Calculated properties

We ran RPBE on r2SCAN+rVV10 geometries on one Zr atom on a free-standing 1H-WS$_{2}$ sheet missing one complete WS_6 trigonal prism (remark: the same calculation in r2SCAN+rVV10 missed its lab check; the empty opening is metastable) and found that its binding energy (at its deepest site, against the free atom, positive if bound) is 8.70 eV, its energy relative to the free atom (at the transition state for passing through) is -8.39 eV, its energy relative to an adatom on the pristine sheet (at its deepest site) is -6.94 eV and its energy relative to an adatom on the pristine sheet (at the transition state for passing through) is -6.64 eV.
We ran B3LYP-D4/C-PCM on the second intermediate in the aqueous cleavage of the Si-N bond of Si(NH2)2-NH in the ring Si(NH2)2NH(SiH2NH)3 (a cluster model of silicon nitride) by F⁻ (3 further explicit waters, etchant at 1 mol/L, associative path; at this point: adduct) and found that its Si-N distance (bond to the leaving group) is 1.750 Å, its Si-F distance (new bond) is 1.726 Å and its angle between the new bond and the bond to the leaving group is 92 degrees.
When one HF molecule in BSG (Si$_{30}$B$_{8}$O$_{72}$, B:Si = 4:15) (guest stationary in the most stable position of one cell, its centre 2.69 Å from the nearest atom of the empty glass, nearest guest–host pair H–O at 1.75 Å) is calculated with r2SCAN+rVV10 (remark: the glass is a bond-switching model), the Bader charge of the molecule is -0.04 e, the bond length in the molecule is 0.949 Å, the largest displacement of an atom of the glass is 0.14 Å and the strain energy of the glass is 0.07 eV.
We ran ωB97X-D3(BJ) on the post-reaction complex of the ligand exchange ZrCl$_{4}$ + Ga(CH$_{3}$)$_{3}$ → Zr(CH$_{3}$)Cl$_{3}$ + Ga(CH$_{3}$)$_{2}$Cl in the gas phase (total electron spin 0) and found that its entropy at 298 K and 1 bar relative to the separated reactants is -149.5 J/(mol K), its Cl-Ga distance (additional bond between the two reactants) is 2.39 Å, its Cl-Ga Mayer bond order (additional bond between the two reactants) is 0.45 and its total Hirshfeld charge on the first reactant's atoms is -0.07 e.
When the band of the bend of SH bonded to Ge (the higher in wavenumber of 2 such; one mode per cell) at the reacting site before the step S-H* + HfCl4 → S-HfCl3* + HCl on (2×1)-reconstructed Ge(100) surface with each dimer capped by one SH and one H and all SH on the same side of the row (simulation cell of 1.3 nm²) is calculated with rev-vdW-DF2, the harmonic wavenumber is 727 cm-1.
We ran r2SCAN meta-GGA on an extra O atom in amorphous Ta39Al14N47 (in one cell, at the most stable site, with nearby atoms Al 1.74, Ta 2.12, Ta 2.16 Å away) (remark: a most stable site has a host atom moved to another place, and a lower one may have been missed; a learned potential made the glass) and found that its vibrational frequency of O in the fixed host (lowest of three modes) is 333 cm⁻¹, its vibrational frequency of O in the fixed host (middle of three modes) is 469 cm⁻¹ and its vibrational frequency of O in the fixed host (highest of three modes) is 651 cm⁻¹.
When Zn diffusion by exchange with a vacancy in C1 Mo2 (Pbcn) (Mo-site substitution plus Mo vacancy, a < c < b cell convention) is calculated with RPBE on r2SCAN geometries (remark: not checked against measurements), the solute-vacancy binding energy (positive if they attract) is 0.21 eV.
We ran HSE06 on r2SCAN geometries on an O atom (bonded to 3 Ga; 2.45 Å from the defect) at an O vacancy (charge +2; the missing O was bonded to 3 Ga; nearest metals Ga at 1.8 Å, Ga at 2.1 Å, Ga at 2.4 Å, Ga at 2.8 Å and Ga at 3.3 Å) in amorphous form of Ga$_{2}$O$_{3}$ (remark: such values missed their lab check; a learned potential made the glass; the structure isn't a minimum in HSE06; includes a lasting rearrangement of the glass) and found that its quadrupole coupling C_Q of ¹⁷O is 6.56 MHz.